First-principles data

When In migration by the vacancy mechanism in fcc Ir [Fm-3m] (path: the lowest for long-range travel, on Ir's site, paired with a vacancy of Ir) is calculated with r²SCAN (remark: the same calculation in PBEsol missed its lab check), the minimum eigenvalue of ΔPij = Pij(saddle) − ⟨Pij(ground state)⟩, averaged over orientations, P being the elastic dipole tensor (positive for expansion) is -2.6 eV, the intermediate principal value of the saddle-point elastic dipole tensor relative to the orientation-averaged ground state (positive = expansive) is 6.7 eV and the highest principal value of the activation elastic dipole tensor (saddle point minus orientation-averaged ground state, positive for expansion) is 20.8 eV.

We ran ωB97X-D3(BJ) on gaseous SiF2(OSiMe3) (name: difluoro(trimethylsiloxo)silicon) and found that its ZPE is 3.335 eV.